Relaxed structures from a DFT study of SiH4 adsorbed on Si-terminated NiSi2(111) precovered with 5.2 CH2CHCH2 per nm²

They can include metastable forms and reference structures, such as a clean host or a free molecule. Learned potentials proposed many of the starting structures, and made any amorphous part.

A slab (C18H34Ni36Si73), relaxed in rev-vdW-DF2 with the first 54 atoms held:
161
Lattice="11.5344 0 0 -5.7672 9.9891 0 0 0 32.5" pbc="T T F"
Si 0 2.22 6
Si 3.845 2.22 6
Si 7.69 2.22 6
Si -1.922 5.55 6
Si 1.922 5.55 6
Si 5.767 5.55 6
Si -3.845 8.879 6
Si 0 8.879 6
Si 3.845 8.879 6
Ni 1.922 1.11 6.785
Ni 5.767 1.11 6.785
Ni 9.612 1.11 6.785
Ni 0 4.44 6.785
Ni 3.845 4.44 6.785
Ni 7.69 4.44 6.785
Ni -1.922 7.769 6.785
Ni 1.922 7.769 6.785
Ni 5.767 7.769 6.785
Si 0 0 7.57
Si 3.845 0 7.57
Si 7.69 0 7.57
Si -1.922 3.33 7.57
Si 1.922 3.33 7.57
Si 5.767 3.33 7.57
Si -3.845 6.659 7.57
Si 0 6.659 7.57
Si 3.845 6.659 7.57
Si 1.922 1.11 9.139
Si 5.767 1.11 9.139
Si 9.612 1.11 9.139
Si 0 4.44 9.139
Si 3.845 4.44 9.139
Si 7.69 4.44 9.139
Si -1.922 7.769 9.139
Si 1.922 7.769 9.139
Si 5.767 7.769 9.139
Ni 0 0 9.924
Ni 3.845 0 9.924
Ni 7.69 0 9.924
Ni -1.922 3.33 9.924
Ni 1.922 3.33 9.924
Ni 5.767 3.33 9.924
Ni -3.845 6.659 9.924
Ni 0 6.659 9.924
Ni 3.845 6.659 9.924
Si 0 2.22 10.709
Si 3.845 2.22 10.709
Si 7.69 2.22 10.709
Si -1.922 5.55 10.709
Si 1.922 5.55 10.709
Si 5.767 5.55 10.709
Si -3.845 8.879 10.709
Si 0 8.879 10.709
Si 3.845 8.879 10.709
Si -1.91 3.327 12.288
Si 1.949 3.304 12.286
Si 5.782 3.338 12.297
Si 3.861 6.642 12.288
Si -3.825 6.664 12.298
Si 0.021 6.662 12.288
Si -5.729 9.947 12.29
Si -1.888 9.979 12.295
Si 1.941 9.986 12.298
Ni 0.019 2.175 13.003
Ni 3.868 2.205 13.024
Ni 1.93 5.527 13.002
Ni -1.901 5.552 13.028
Ni 3.871 8.849 13.042
Ni 0.038 8.874 13.049
Ni 7.7 2.235 13.053
Ni 5.786 5.57 13.05
Ni -3.797 8.878 13.071
Si 9.616 1.075 13.727
Si 5.769 1.105 13.813
Si 0.02 4.412 13.769
Si 3.859 4.425 13.803
Si 7.696 4.461 13.831
Si 1.95 7.725 13.832
Si -1.879 7.76 13.833
Si 1.966 1.115 13.874
Si 5.8 7.787 13.883
Si -0.029 2.156 15.358
Si 1.949 5.416 15.428
Si 7.657 2.248 15.502
Si -1.839 5.524 15.463
Si 5.821 5.639 15.516
Si 3.881 8.789 15.527
Si -3.72 8.92 15.521
Si 0.09 8.852 15.51
Si 3.864 2.252 15.565
Ni 9.552 1.072 15.948
Ni 5.782 1.081 16.046
Ni 0.017 4.321 16.012
Ni 3.947 4.477 16.032
Ni 7.742 4.476 16.081
Ni -1.81 7.736 16.092
Ni 1.984 7.673 16.075
Ni 1.93 1.187 16.155
Ni 5.897 7.873 16.181
Si -0.021 0.101 16.841
Si 9.614 3.282 16.84
Si 5.8 3.363 16.937
Si 0.09 6.529 16.911
Si -3.718 6.643 16.911
Si 1.957 9.913 16.892
Si 3.866 0.012 16.986
Si 3.168 6.251 17.48
Si 1.125 2.96 17.613
C 5.77 7.519 18.229
H 5.242 5.468 18.469
C 4.762 6.454 18.538
C -0.304 0.651 18.645
C 7.194 7.169 18.638
C -1.59 2.882 18.68
C 0.51 6.102 18.741
H 5.442 8.449 18.696
H 0.787 8.996 18.712
C -0.232 2.171 18.799
H 7.019 2.511 18.831
C 5.999 2.923 18.835
H 3.191 3.777 18.77
C 1.949 5.548 18.825
C 1.648 9.685 18.798
H 5.299 2.078 18.94
C 2.121 4.021 18.883
H -3.781 8.067 18.93
C -1.791 9.797 18.928
H 10.281 0.256 19.031
H 5.03 0.043 19.136
H 9.129 2.276 19.114
H -0.243 5.402 19.14
H 0.507 0.199 19.237
H 7.04 0.633 19.231
H -1.579 3.846 19.219
H -1.913 8.726 19.154
H 0.437 7.027 19.337
H 7.273 6.408 19.43
H 3.138 8.165 19.355
H 3.161 1.732 19.623
H 4.442 6.546 19.597
C 2.633 9.064 19.718
C 3.127 0.653 19.808
H 0.16 2.371 19.815
H 2.381 5.948 19.763
H 1.807 3.634 19.873
C 5.846 3.827 20.006
H 4.824 4.128 20.263
H 7.886 3.947 20.588
C 2.372 0.206 20.819
C 6.851 4.232 20.793
H -2.11 6.582 20.764
C 2.902 9.502 20.954
H -3.47 9.13 21.055
H 8.187 0.406 21.363
H 1.798 0.892 21.445
H -0.301 7.974 21.617
H 3.621 8.988 21.594
H 6.671 4.864 21.664
Si -1.163 6.79 21.897
H -0.314 5.574 22.056
H -1.942 7.02 23.148

A slab (C18H34Ni36Si73), relaxed in rev-vdW-DF2 with the first 54 atoms held:
161
Lattice="11.5344 0 0 -5.7672 9.9891 0 0 0 32.5" pbc="T T F"
Si 0 2.22 6
Si 3.845 2.22 6
Si 7.69 2.22 6
Si -1.922 5.55 6
Si 1.922 5.55 6
Si 5.767 5.55 6
Si -3.845 8.879 6
Si 0 8.879 6
Si 3.845 8.879 6
Ni 1.922 1.11 6.785
Ni 5.767 1.11 6.785
Ni 9.612 1.11 6.785
Ni 0 4.44 6.785
Ni 3.845 4.44 6.785
Ni 7.69 4.44 6.785
Ni -1.922 7.769 6.785
Ni 1.922 7.769 6.785
Ni 5.767 7.769 6.785
Si 0 0 7.57
Si 3.845 0 7.57
Si 7.69 0 7.57
Si -1.922 3.33 7.57
Si 1.922 3.33 7.57
Si 5.767 3.33 7.57
Si -3.845 6.659 7.57
Si 0 6.659 7.57
Si 3.845 6.659 7.57
Si 1.922 1.11 9.139
Si 5.767 1.11 9.139
Si 9.612 1.11 9.139
Si 0 4.44 9.139
Si 3.845 4.44 9.139
Si 7.69 4.44 9.139
Si -1.922 7.769 9.139
Si 1.922 7.769 9.139
Si 5.767 7.769 9.139
Ni 0 0 9.924
Ni 3.845 0 9.924
Ni 7.69 0 9.924
Ni -1.922 3.33 9.924
Ni 1.922 3.33 9.924
Ni 5.767 3.33 9.924
Ni -3.845 6.659 9.924
Ni 0 6.659 9.924
Ni 3.845 6.659 9.924
Si 0 2.22 10.709
Si 3.845 2.22 10.709
Si 7.69 2.22 10.709
Si -1.922 5.55 10.709
Si 1.922 5.55 10.709
Si 5.767 5.55 10.709
Si -3.845 8.879 10.709
Si 0 8.879 10.709
Si 3.845 8.879 10.709
Si -1.915 3.33 12.286
Si 1.951 3.311 12.285
Si 5.781 3.34 12.299
Si 3.865 6.646 12.289
Si -3.824 6.662 12.297
Si 0.024 6.665 12.288
Si -5.728 9.946 12.291
Si -1.885 9.977 12.295
Si 1.943 9.982 12.301
Ni 0.014 2.182 12.993
Ni 3.867 2.206 13.025
Ni 1.935 5.536 13.003
Ni -1.898 5.555 13.027
Ni 0.04 8.874 13.048
Ni 7.697 2.232 13.054
Ni 5.787 5.573 13.059
Ni 3.876 8.847 13.051
Ni -3.795 8.872 13.066
Si 9.617 1.078 13.72
Si 1.958 1.113 13.842
Si 5.768 1.106 13.817
Si 0.026 4.419 13.758
Si 3.859 4.429 13.804
Si 7.702 4.461 13.82
Si -1.874 7.76 13.842
Si 1.954 7.73 13.853
Si 5.804 7.79 13.902
Si -0.03 2.166 15.347
Si 1.969 5.441 15.431
Si 7.656 2.23 15.506
Si -1.819 5.523 15.464
Si 5.844 5.643 15.527
Si 0.088 8.845 15.512
Si 3.891 8.798 15.546
Si -3.714 8.916 15.506
Si 3.857 2.259 15.561
Ni 9.566 1.077 15.94
Ni 0.044 4.332 15.996
Ni 3.97 4.492 16.031
Ni 5.771 1.075 16.052
Ni 1.915 1.183 16.11
Ni 7.761 4.463 16.064
Ni -1.801 7.732 16.106
Ni 1.984 7.695 16.107
Ni 5.918 7.881 16.207
Si 9.636 3.282 16.824
Si 3.857 0.013 16.947
Si -0.025 0.117 16.866
Si 5.813 3.364 16.939
Si 0.107 6.524 16.947
Si -3.699 6.627 16.906
Si 1.938 9.926 16.89
Si 3.198 6.283 17.49
Si 1.178 2.96 17.559
C 5.836 7.514 18.256
H 5.223 5.49 18.525
H 3.299 3.759 18.608
C 4.778 6.494 18.562
C -0.249 0.701 18.691
C -1.503 2.98 18.67
C 7.243 7.082 18.653
H 5.571 8.455 18.741
C 7.742 0.083 18.819
C -0.168 2.229 18.792
H 7.128 2.656 18.842
C 6.072 2.957 18.839
C 2.234 3.971 18.804
C 2.013 5.497 18.812
C 0.572 6.043 18.757
C 3.62 0.082 18.868
H 5.477 2.036 18.939
H 8.338 0.994 18.979
H -3.671 7.916 18.999
H 10.365 0.305 19.145
H 3.882 1.121 19.145
H -1.424 3.981 19.125
H -3.224 9.979 19.081
H 6.733 0.323 19.179
H 9.216 2.476 19.214
H -0.178 5.349 19.167
H 3.455 8.48 19.197
H 0.589 0.268 19.266
H -0.357 8.849 19.306
H 7.281 6.273 19.397
H 0.523 6.961 19.362
H 4.437 6.618 19.612
C 2.57 8.965 19.617
C -1.364 9.078 19.663
H 0.243 2.458 19.792
H 2.003 3.531 19.795
H 2.445 5.875 19.759
C 5.814 3.824 20.02
H 4.768 4.061 20.241
H 7.821 4.036 20.69
C -1.809 8.44 20.75
C 2.124 8.561 20.812
C 6.763 4.259 20.858
H -2.81 8.614 21.153
H -1.185 7.713 21.274
H 1.247 9.015 21.282
H 2.626 7.764 21.364
H -1.332 4.924 21.64
H 6.518 4.857 21.737
H 0.551 3.424 21.999
H 0.878 5.834 22.092
Si -0.065 4.722 22.399
H -0.357 4.702 23.859

A slab (C18H34Ni36Si73), relaxed in rev-vdW-DF2 with the first 54 atoms held:
161
Lattice="11.5344 0 0 -5.7672 9.9891 0 0 0 32.5" pbc="T T F"
Si 0 2.22 6
Si 3.845 2.22 6
Si 7.69 2.22 6
Si -1.922 5.55 6
Si 1.922 5.55 6
Si 5.767 5.55 6
Si -3.845 8.879 6
Si 0 8.879 6
Si 3.845 8.879 6
Ni 1.922 1.11 6.785
Ni 5.767 1.11 6.785
Ni 9.612 1.11 6.785
Ni 0 4.44 6.785
Ni 3.845 4.44 6.785
Ni 7.69 4.44 6.785
Ni -1.922 7.769 6.785
Ni 1.922 7.769 6.785
Ni 5.767 7.769 6.785
Si 0 0 7.57
Si 3.845 0 7.57
Si 7.69 0 7.57
Si -1.922 3.33 7.57
Si 1.922 3.33 7.57
Si 5.767 3.33 7.57
Si -3.845 6.659 7.57
Si 0 6.659 7.57
Si 3.845 6.659 7.57
Si 1.922 1.11 9.139
Si 5.767 1.11 9.139
Si 9.612 1.11 9.139
Si 0 4.44 9.139
Si 3.845 4.44 9.139
Si 7.69 4.44 9.139
Si -1.922 7.769 9.139
Si 1.922 7.769 9.139
Si 5.767 7.769 9.139
Ni 0 0 9.924
Ni 3.845 0 9.924
Ni 7.69 0 9.924
Ni -1.922 3.33 9.924
Ni 1.922 3.33 9.924
Ni 5.767 3.33 9.924
Ni -3.845 6.659 9.924
Ni 0 6.659 9.924
Ni 3.845 6.659 9.924
Si 0 2.22 10.709
Si 3.845 2.22 10.709
Si 7.69 2.22 10.709
Si -1.922 5.55 10.709
Si 1.922 5.55 10.709
Si 5.767 5.55 10.709
Si -3.845 8.879 10.709
Si 0 8.879 10.709
Si 3.845 8.879 10.709
Si 7.722 0.004 12.296
Si -1.899 3.337 12.294
Si 1.958 3.308 12.274
Si 5.799 3.332 12.299
Si -3.838 6.657 12.324
Si 0.01 6.662 12.28
Si 3.896 6.654 12.287
Si -5.708 9.966 12.303
Si -1.908 9.961 12.302
Ni 0.039 2.204 13.01
Ni 3.874 2.192 13.012
Ni 1.951 5.54 12.98
Ni -1.902 5.561 13.024
Ni 0.025 8.876 13.024
Ni 3.903 8.865 13.036
Ni 7.72 2.233 13.052
Ni 5.777 5.546 13.104
Ni -3.815 8.859 13.115
Si 9.65 1.096 13.749
Si 1.955 7.75 13.71
Si 5.789 1.106 13.805
Si 0.027 4.444 13.752
Si 3.849 4.401 13.77
Si 1.969 1.108 13.859
Si 7.729 4.458 13.855
Si -1.881 7.758 13.877
Si 5.801 7.767 13.955
Si 0.067 2.228 15.398
Si 2.031 5.533 15.359
Si 3.939 2.23 15.504
Si 7.742 2.222 15.505
Si -1.838 5.552 15.51
Si 0.073 8.851 15.483
Si 3.952 8.915 15.508
Si 5.912 5.644 15.641
Si -3.741 8.933 15.625
Ni 2.025 7.812 15.911
Ni 5.845 1.061 16.044
Ni 9.685 1.148 15.979
Ni 0.104 4.441 15.984
Ni 4.048 4.46 15.988
Ni 2 1.225 16.124
Ni 7.794 4.445 16.116
Ni -1.803 7.744 16.144
Ni 5.841 7.852 16.256
Si 2.011 9.965 16.843
Si -1.8 3.333 16.882
Si 5.887 3.292 16.926
Si 0.231 6.6 16.906
Si 3.94 0.022 16.977
Si 0.06 0.156 16.998
Si 3.638 6.539 17.003
Si -3.72 6.686 17.059
Si 1.35 3.162 17.499
H 3.567 3.894 18.409
C 2.538 5.798 18.549
C 2.544 4.25 18.585
C 1.116 6.407 18.625
C -1.287 3.14 18.722
C 7.944 0.03 18.761
C 0.005 0.892 18.787
C 0.08 2.428 18.818
C 5.745 2.895 18.821
H 3.945 8.666 18.814
H 8.307 1.059 18.943
H 4.769 2.384 18.888
H -3.158 9.357 18.862
C -2.227 9.954 18.871
H 6.504 2.124 19.014
C -3.647 6.575 18.993
H -1.214 4.168 19.122
H 1.168 7.407 19.08
H 3.262 0.976 19.215
H 7.847 5.489 19.181
H 1.175 9.961 19.214
H 0.877 0.466 19.307
H 10.655 0.53 19.332
H 9.47 2.628 19.319
H 0.487 5.778 19.287
H -2.658 6.929 19.323
H 5.771 7.05 19.375
C 3.109 9.044 19.416
H 3.078 6.14 19.451
H -0.906 8.316 19.512
H 2.292 3.933 19.618
H 5.188 4.842 19.717
C 6.788 7.26 19.73
H 0.523 2.702 19.796
C 5.844 3.971 19.841
C -1.249 9.32 19.791
C 2.994 8.618 20.679
C -4.585 8.096 20.764
C 6.667 3.934 20.896
C -0.793 9.869 20.924
H 7.336 3.084 21.063
H 3.71 7.915 21.11
H 4.666 0.879 21.241
H -3.594 8.346 21.151
H 6.093 8.563 21.253
H 2.183 8.957 21.328
H 6.711 4.754 21.614
H -0.096 9.336 21.573
H 3.163 2.791 21.656
H 3.406 5.215 21.769
Si 3.202 3.971 22.566
H 1.902 4.066 23.29
H 4.311 3.814 23.547

A slab (C18H34Ni36Si73), relaxed in rev-vdW-DF2 with the first 54 atoms held:
161
Lattice="11.5344 0 0 -5.7672 9.9891 0 0 0 32.5" pbc="T T F"
Si 0 2.22 6
Si 3.845 2.22 6
Si 7.69 2.22 6
Si -1.922 5.55 6
Si 1.922 5.55 6
Si 5.767 5.55 6
Si -3.845 8.879 6
Si 0 8.879 6
Si 3.845 8.879 6
Ni 1.922 1.11 6.785
Ni 5.767 1.11 6.785
Ni 9.612 1.11 6.785
Ni 0 4.44 6.785
Ni 3.845 4.44 6.785
Ni 7.69 4.44 6.785
Ni -1.922 7.769 6.785
Ni 1.922 7.769 6.785
Ni 5.767 7.769 6.785
Si 0 0 7.57
Si 3.845 0 7.57
Si 7.69 0 7.57
Si -1.922 3.33 7.57
Si 1.922 3.33 7.57
Si 5.767 3.33 7.57
Si -3.845 6.659 7.57
Si 0 6.659 7.57
Si 3.845 6.659 7.57
Si 1.922 1.11 9.139
Si 5.767 1.11 9.139
Si 9.612 1.11 9.139
Si 0 4.44 9.139
Si 3.845 4.44 9.139
Si 7.69 4.44 9.139
Si -1.922 7.769 9.139
Si 1.922 7.769 9.139
Si 5.767 7.769 9.139
Ni 0 0 9.924
Ni 3.845 0 9.924
Ni 7.69 0 9.924
Ni -1.922 3.33 9.924
Ni 1.922 3.33 9.924
Ni 5.767 3.33 9.924
Ni -3.845 6.659 9.924
Ni 0 6.659 9.924
Ni 3.845 6.659 9.924
Si 0 2.22 10.709
Si 3.845 2.22 10.709
Si 7.69 2.22 10.709
Si -1.922 5.55 10.709
Si 1.922 5.55 10.709
Si 5.767 5.55 10.709
Si -3.845 8.879 10.709
Si 0 8.879 10.709
Si 3.845 8.879 10.709
Si 7.723 0.004 12.295
Si -1.898 3.337 12.294
Si 1.958 3.308 12.274
Si 5.798 3.33 12.298
Si -3.837 6.655 12.324
Si 0.011 6.662 12.281
Si 3.896 6.654 12.287
Si -5.707 9.965 12.303
Si -1.908 9.961 12.302
Ni 0.039 2.202 13.011
Ni 3.873 2.191 13.012
Ni 1.952 5.54 12.982
Ni -1.9 5.561 13.025
Ni 0.026 8.876 13.023
Ni 3.903 8.864 13.034
Ni 7.72 2.233 13.052
Ni 5.778 5.545 13.102
Ni -3.814 8.857 13.115
Si 9.65 1.095 13.748
Si 1.957 7.75 13.712
Si 5.789 1.105 13.806
Si 0.028 4.442 13.753
Si 3.85 4.4 13.771
Si 1.97 1.107 13.86
Si 7.73 4.458 13.854
Si -1.879 7.758 13.876
Si 5.801 7.766 13.953
Si 0.067 2.223 15.398
Si 2.032 5.528 15.361
Si 3.938 2.227 15.505
Si 7.742 2.221 15.505
Si -1.834 5.55 15.512
Si 0.076 8.851 15.481
Si 3.952 8.911 15.506
Si 5.911 5.642 15.638
Si -3.739 8.93 15.624
Ni 2.026 7.807 15.913
Ni 5.846 1.06 16.045
Ni 9.683 1.145 15.978
Ni 0.106 4.435 15.986
Ni 4.048 4.457 15.989
Ni 1.999 1.221 16.125
Ni 7.795 4.445 16.114
Ni -1.798 7.743 16.143
Ni 5.841 7.849 16.253
Si 2.011 9.961 16.844
Si -1.8 3.329 16.88
Si 5.888 3.294 16.928
Si 0.234 6.599 16.903
Si 3.942 0.019 16.978
Si 0.058 0.151 16.995
Si 3.632 6.531 17.012
Si -3.72 6.686 17.052
Si 1.349 3.153 17.507
H 3.571 3.886 18.4
C 2.548 4.233 18.597
C 2.532 5.784 18.558
C 1.106 6.385 18.624
C -1.292 3.131 18.72
C 7.937 0.022 18.762
C -0.004 0.882 18.785
C 0.073 2.418 18.819
C 5.759 2.892 18.823
H 3.931 8.646 18.824
H 8.303 1.049 18.948
H 4.788 2.372 18.893
H -3.157 9.354 18.863
C -2.234 9.964 18.872
H 6.527 2.127 19.001
C -3.634 6.586 18.985
H -1.22 4.158 19.121
H 1.143 7.374 19.104
H 3.238 0.986 19.198
H 7.888 5.501 19.181
H 1.165 9.956 19.21
H 0.864 0.453 19.309
H 10.643 0.52 19.325
H 9.463 2.62 19.314
H 0.47 5.734 19.255
H -2.651 6.966 19.303
H 5.777 7.013 19.385
C 3.095 9.032 19.422
H 3.067 6.133 19.461
H 2.315 3.912 19.634
H -0.896 8.354 19.555
C 6.793 7.249 19.729
H 0.513 2.691 19.799
H 5.168 4.803 19.773
C -1.257 9.359 19.812
C 5.859 3.956 19.856
C 2.974 8.615 20.687
C -4.588 8.093 20.757
C 6.725 3.93 20.875
C -0.821 9.936 20.939
H 7.429 3.103 21.001
H 3.684 7.91 21.125
H -3.598 8.366 21.133
H 4.62 0.948 21.233
H -1.486 5.863 21.198
H 6.085 8.544 21.253
H 2.163 8.964 21.331
H 6.768 4.738 21.608
H -0.122 9.428 21.605
H 0.412 4.421 21.688
Si -0.334 5.64 22.117
H 0.581 6.816 22.067
H -0.834 5.452 23.508
